{"compound": "(101) surface of α-cristobalite SiO₂ with 4.9 Q³ silanols/nm²", "system": "band of the symmetric C-H stretch of CH3 bonded to O (3 modes per cell) at the reacting site after the step O-H* + Hf(OMe)4 → O-Hf(OMe)3* + MeOH, in-plane cell area of 1.6 nm²", "method": "r2SCAN+rVV10", "remark": "such values missed their lab check in r2SCAN+rVV10; the product may have lower forms", "intensity-weighted mean harmonic frequency [1/cm]": 2983, "anharmonic frequency (Morse estimate) [1/cm]": 2850, "harmonic wavenumber after deuteration (H → D) [1/cm]": 2135}
{"compound": "Mo(C₆H₆)(CO)₃* dissociation into Mo(C₆H₆)(CO)₂* and CO* on O-precovered Mo(110) (11.4 O/nm²)", "system": "in-plane cell area 1.75 nm²", "method": "rev-vdW-DF2", "remark": "this method missed its lab check on clean surfaces' barriers; the layer has a lower arrangement that the search missed; the layer rearranges into a higher form than its reference, and a lower one may exist; the clean surface's cell may differ in width", "coverage-induced shift of the transition-state energy from its clean-surface value, both relative to the gas phase [eV]": 3.24}
{"compound": "isolated neutral N–Fe diatomic system", "system": "lowest-energy electronic solution found, vs. two non-interacting atoms", "method": "scalar-relativistic LDA", "remark": "not checked against measurements", "pair potential V(r) at r = 0.9 Å [eV]": 25.05, "pair potential V(r) at r = 1 Å [eV]": 11.19, "pair potential V(r) at r = 1.1 Å [eV]": 3.137, "pair potential V(r) at r = 1.2 Å [eV]": -1.451, "pair potential V(r) at r = 1.3 Å [eV]": -3.821, "pair potential V(r) at r = 1.4 Å [eV]": -4.773}
{"compound": "CHCC/MoSi₂(110) (tetragonal phase, Mo/Si-terminated)", "method": "optB88-vdW//rev-vdW-DF2", "remark": "the same calculation in rev-vdW-DF2 missed its lab check", "formation energy (reference species: CH₄(g), H₂(g)) [eV]": 4.31}
{"compound": "indium-doped AlN, hexagonal BN-like polymorph with planarity enforced, 16.7% cation-site doping", "system": "lattice-matched in plane to wurtzite (0001), biaxially strained by +2%, one SQS supercell (Al₄₀In₈N₄₈)", "method": "GGA-PBEsol", "remark": "not checked against measurements", "energy referenced to the wurtzite film [meV per formula unit]": 336.0}
{"compound": "AlH3(NMe3) adsorbed on bare Ir(111)", "system": "intact molecule, surface coverage 0.98 nm^-2", "method": "r2SCAN+rVV10", "remark": "this method missed its lab check; at best metastable, as a reacted form is lower in r2SCAN+rVV10", "adsorption energy (negative if bound) [eV]": -0.47}
{"compound": "amorphous Ta2O5", "system": "one H2 molecule, at one cell's lowest site, centred 2.4 Å from the nearest atom of the undisturbed glass, closest contact H to O 2.21 Å", "method": "PBE0-D3(BJ) on r2SCAN+rVV10 geometries", "remark": "not checked against measurements; a learned potential made the glass", "E_sol (vs. free gas, < 0 if bound) [eV]": 0.00}
{"compound": "adsorbed SiF₂ on Si-terminated C54-TiSi₂(111)", "method": "RPBE//rev-vdW-DF2", "remark": "the same calculation in rev-vdW-DF2 missed its lab check on binding energies", "harmonic ΔG_ads at 200 °C, 10 Pa [eV]": 0.04, "harmonic ΔG_ads at 300 °C, 10 Pa [eV]": 0.29, "harmonic ΔG_ads at 400 °C, 10 Pa [eV]": 0.53}
{"compound": "InGaZnO4", "space_group": "P2/m", "system": "Hf on In's site next to interstitial O, Ga and Zn ordered in rows, charge 0, spin 1/2, on the In site with 6 O at a mean 2.19 Å, about Cs symmetry, nucleus: Ga with 5 O at 1.87 to 2.16 Å, 4.45 Å from the atom with the most spin, mean of 2 alike", "method": "PBEsol on HSE06 geometries", "remark": "this charge is never the stable one; the isotropic part lacks core polarization", "⁶⁹Ga isotropic hyperfine coupling [MHz]": -0.73, "dipolar hyperfine coupling T(⁶⁹Ga) (A∥ = A_iso + 2T) [MHz]": 0.27}
{"compound": "adsorbate-free Cu (111) facet", "system": "C atom (bonded to 2 H and C, and to Cu of the surface; one of 2 alike) of intact adsorbed C2H4, areal coverage of 1.14 per square nanometer", "method": "RPBE ΔSCF on r2SCAN+rVV10 geometries", "remark": "not checked against measurements", "C 1s XPS chemical shift vs. C bonded to 2 H and C in C₂H₄ vapor with the adsorbate-free substrate's work function added [eV]": -2.21}
{"compound": "monoclinic hafnium(IV) oxide", "system": "vanadium-for-hafnium substitution, N↑ − N↓ equivalent to 1 μB at q = +2 and 0 μB at q = +1", "method": "HSE", "remark": "the same atoms are lower as another defect; the host also self-traps holes; from an extrapolated curve; such barriers missed their lab check, and real ones can be far lower", "nonradiative hole capture barrier in the Marcus approximation, charge state +1 before capture [eV]": 0.15}
{"compound": "electron-attachment-induced CO loss from gas-phase RuF(CO)₂ giving RuF(CO)⁻", "method": "PBE0-D3(BJ)//ωB97X-D3(BJ)", "remark": "not checked against measurements", "thermodynamic threshold (T = 0 K) [eV]": 0.15}
{"compound": "gas-phase reaction AlH2(CH3) → AlH + CH4", "method": "transition-state theory on CCSD(T)//PBE0-D3(BJ) with Lindemann falloff", "remark": "the same calculation in ωB97M-V missed its lab check on main-group rates", "log10(k/s⁻¹) at 300 °C and 100 Pa N₂": -14.7}
{"compound": "cleavage of the MoCl₄(NH₂)–Cl bond in gas-phase MoCl₅(NH₂)", "method": "r2SCAN-D4//ωB97X-D3(BJ)", "remark": "not checked against measurements", "bond dissociation energy D_0 [eV]": 1.43}
{"compound": "amorphous multicomponent oxide with In, Ga and Zn cations in a mole ratio of 1:1:2", "system": "Zn atom (neighbours O at 1.89, 1.95 and 1.96 Å; nearest metal Ga at 2.77 Å; 1.9 Å from the defect) at an O vacancy (charge +1; the missing O was bonded to 1 In, 1 Ga and 2 Zn; nearest metals Ga at 1.9 Å, Zn at 1.9 Å, In at 2.1 Å, Zn at 2.4 Å and In at 3.3 Å)", "method": "LAK on r2SCAN geometries", "remark": "a learned potential made the glass; it may ionize in a larger cell; this form is never the stable one in HSE06", "s-orbital spin population in the atom's PAW sphere [electrons]": 0.008, "n_p↑ − n_p↓ within the atomic PAW sphere [electrons]": 0.022, "spin-up minus spin-down d occupation in the atom's PAW sphere [electrons]": 0.018}
{"compound": "polar orthorhombic (Pca21) Hf0.75Zr0.25O2 with Sr on 6.25% of the cation sites and compensating vacancies on 3.12% of the O sites", "system": "stress-free, one quasi-random Hf23Zr7Sr2O62 cell", "method": "r2SCAN+rVV10", "remark": "not checked against measurements", "mean optical dielectric constant": 4.69}
{"compound": "bare (0001) face of ruthenium", "system": "reaction Hf(NEtMe)4 → C12H31HfN4* + H* (by C-H scission; Hf(NEtMe)4 = tetrakis(ethylmethylamido)hafnium) at a full inhibitor layer of pyridine (bound by pyridine → pyridine*; 2.5 per nm²), 1.57 nm² supercell, gas pressure 10 Pa", "method": "transition-state theory on rev-vdW-DF2//r2SCAN+rVV10", "remark": "not checked against measurements; the inhibitors move aside, over an unknown barrier; with estimated vibrations", "Arrhenius activation energy for reaction from the adsorbed state (250 °C) [eV]": 0.24, "log10 of the surface reaction rate constant relative to the adsorbed state, k in s⁻¹, T = 250 °C": 7.5, "log10(k_−1/s⁻¹) for the reverse step at 250 °C": 8.8, "log10 of the reaction probability at 250 °C": -12.5}
{"compound": "Pca2₁ ZrO₂ with 3.12% Mg on cation sites, compensated by vacancies on 1.56% of O sites", "system": "ε = +1% (biaxial), (001) film, Zr₃₁MgO₆₃ SQS supercell, uniform P reversal, spacer and polar layers trading places", "method": "HSE06 on r2SCAN+rVV10 geometries", "remark": "not checked against measurements; probably an upper bound", "energy barrier to polarisation reversal, ΔE_b [meV per formula unit]": 33.8}
{"compound": "amorphous In-Zn-O with In:Zn = 2:1", "system": "In atom (neighbours O at 2.08, 2.15, 2.18, 2.20, 2.26 and 2.31 Å; nearest metal Zn at 3.03 Å; 4.94 Å from the defect) at an O vacancy (charge +1; the missing O was bonded to 4 In; nearest metals In at 2.0 Å, In at 2.3 Å, In at 2.4 Å, In at 2.8 Å and Zn at 3.7 Å)", "method": "HSE06 on r2SCAN geometries", "remark": "not checked against measurements; a learned potential made the glass; the structure isn't a minimum in HSE06; it may ionize in a larger cell; this method's Ga and In couplings were 30 to 70% too small in two measured radicals; the isotropic part lacks core polarization; this form is never the stable one in HSE06", "¹¹⁵In Fermi contact hyperfine coupling [MHz]": 64.1, "smallest-magnitude principal value of the ¹¹⁵In hyperfine tensor [MHz]": 63.4, "¹¹⁵In hyperfine interaction along the principal axis of second-strongest coupling [MHz]": 63.5, "¹¹⁵In hyperfine coupling tensor principal component (largest in magnitude) [MHz]": 65.6}
{"compound": "first intermediate in the aqueous cleavage of the Si-N bond of Si(NH2)3-N(SiH3)2 (a cluster model of silicon nitride) by water (helped by H2PO4⁻)", "system": "3 further explicit waters, etchant at 1 mol/L, associative path; at this point: adduct", "method": "B3LYP-D4/C-PCM", "Si–N distance to the leaving group [Å]": 1.762, "new Si–O bond length [Å]": 1.855, "angle between the newly formed bond and the leaving-group bond [deg]": 94}
{"compound": "bare Pt(111)", "system": "one impact of a neutral 6.8 eV Xe atom, incident at 45° from the normal, on a line that passes 1.08 Å from Pt at the top and 1.87 Å from Pt at the top, slab at 0 K, at the moment of the greatest force on the projectile", "method": "PBEsol on r2SCAN geometries", "remark": "not checked against measurements; one trajectory, not a mean", "system potential energy measured from that of the unperturbed target and the free projectile [eV]": 2.23}
{"compound": "amorphous Si₃N₄ with 4.3×10¹⁴ cm⁻² NH₂ and 4.3×10¹⁴ cm⁻² NH", "system": "reaction RuO4 → RuO4* (in which the surface's Si-N bond parts) at a full inhibitor layer of acetylacetone (enol) (bound by Hacac + NH2* → C5H7O2* + NH3; 3.4 per nm²), less one molecule per cell,, A = 1.16 nm² per cell", "method": "rev-vdW-DF2//r2SCAN+rVV10", "remark": "not checked against measurements; from a constrained structure, not a true saddle; its edge-sharing tetrahedra may be unusually reactive; one patch of a glass that a learned potential made; other bonds change too; the slab has a lower form", "energy of the transition state with respect to the separated reactants [eV]": 3.81, "E_TS − E_IS, with the adsorbed state as initial state (IS) [eV]": 4.30, "shift of the transition-state energy by the inhibitor, inhibited less uninhibited surface, each at its best site [eV]": 3.49}
{"compound": "wurtzite GaN with Be on 6.25% of the cation sites and compensating vacancies on 2.08% of the N sites", "system": "stress-free, one quasi-random Ga45Be3N47 cell, single domain", "method": "r²SCAN", "remark": "not checked against measurements", "elastic stiffness C11 [GPa]": 343, "elastic stiffness C12 [GPa]": 125, "elastic stiffness C13 [GPa]": 91, "elastic stiffness C33 [GPa]": 379, "elastic stiffness C44 [GPa]": 91}
{"compound": "gas-phase dissociative ionization e⁻ + SiMe3(SH) → SiMe2(SH) + CH3⁺ + 2 e⁻", "method": "r2SCAN-D4//ωB97X-D3(BJ)", "remark": "not checked against measurements", "thermodynamic threshold (T = 0 K) [eV]": 13.69}